DFT results

## Cu$_2$LiSe$_2$ [P$\bar{4}$2$_1$m, No. 113], slab: large
r2SCAN results
remark: +0.79 eV on another face
r2SCAN adsorption energy of H relative to that of CO: 1.13 eV

## W$_{35}$C$_{37}$ [P$\bar{6}$m2, No. 187]
r2SCAN results
E$_f$: -0.1 eV atom⁻¹

## SnLa$_2$O$_2$ [I4/mmm, No. 139]
r2SCAN+rVV10 results
incompressibility: 59 GPa

## orthorhombic TiCaO$_3$(100) surface [Pnma, No. 62]
r2SCAN results
surface energy γ: 1.1 J m-2

## KB21H18 [P63/m]
HSE06 results
calculated E$_g$^dir: 5.42 eV

## Ir$_2$OsTi$_2$Ge$_2$ [F$\bar{4}$3m, No. 216]
DD-RSH-CAM with spin-orbit coupling results
calculated E$_{gap}$: 0.9 eV

## Hg$_7$MoAs$_6$P$_7$ [R3, No. 146]
r2SCAN+rVV10 results
incompressibility: 32 GPa

## CrLiSiO$_4$ [Imma, No. 74]
r2SCAN+U results
E$_f$: -2.7 eV atom⁻¹

## W5Ni6Pd7 [Pmmm]
r2SCAN results
calculated E$_{gap}$: 0.0 eV

## La4As3H3 [I-43d]
r2SCAN+rVV10 results
total magnetic moment per atom: 0.0 Bohr magnetons per atom

## monoclinic VLaO$_4$
r2SCAN results
E$_f$: -3.3 eV atom⁻¹

## Sc$_{13}$TlTe$_{20}$ [C2/m, No. 12]
r2SCAN+rVV10 results
cell volume per atom: 31 Å³ per atom

## MoTaSn$_4$Ti$_{14}$O$_{40}$ [P$\bar{1}$, No. 2]
r2SCAN results
total magnetic moment per atom: 0.0 Bohr magnetons per atom

## Hg$_2$Ba$_2$LiRbSe$_2$S$_2$F$_2$ [C2/m, No. 12]
r2SCAN+rVV10 results
modulus of rigidity: 20 GPa
modulus of elasticity: 51 GPa

## V$_2$Co$_2$O$_7$ [P2$_1$/c, No. 14]
r2SCAN+U results
ρ$_{calc}$: 4.28 g/cm³
energy above the convex hull of competing phases: -8 meV atom⁻¹

## Ba4Ag2O [P21/m], (011) surface
the study of adsorption in HSE06+D4 (starting from r2SCAN's structures) results
hydrogen adsorption energy E$_{ads}$ at the HSE06-D4 level: -0.67 eV
CO adsorption energy (HSE06+D4): -0.82 eV
E$_{ads}$(H) − E$_{ads}$(CO) (HSE06+D4): 0.15 eV

## TaZnCu$_{15}$Y$_7$O$_{32}$ [P1, No. 1]
r2SCAN+U results
remark: the magnetic order is undecided
maximum local moment m$_{max}$: 0.64 μ_B
saturation magnetic polarisation J$_s$: 0.02 T
energy of the lowest non-ferromagnetic order relative to the ferromagnetic state: -1 meV per magnetic atom

## HfSn2 [P6222], (0001) surface
r2SCAN results
surface energy γ: 1.3 J m-2

## Ti$_{24}$Au$_9$N$_{16}$(001) surface [Cm, No. 8]
r2SCAN results
surface energy γ: 1.0 J m-2

## LiGeTaWO$_8$ [P$\bar{4}$2$_1$m, No. 113]
r2SCAN results
incompressibility: 133 GPa

## Ta$_{24}$BeBa$_5$O$_{66}$ [P3, No. 143]
r2SCAN results
ρ$_{calc}$: 7.92 g/cm³
energy above the convex hull of competing phases: 29 meV atom⁻¹
atomization energy per atom: 7.24 eV atom⁻¹

## In$_4$Mg$_3$(8$\bar{3}$$\bar{5}$2) surface [R$\bar{3}$, No. 148]
r2SCAN+rVV10 results
work function: 3.9 eV

## Sr$_5$O$_{10}$As$_2$ [P2$_1$, No. 4]
HSEsol results
E$_f$: -2.5 eV atom⁻¹

## YSeF(010) surface [Cmcm, No. 63]
r2SCAN results
surface energy γ: 0.4 J m-2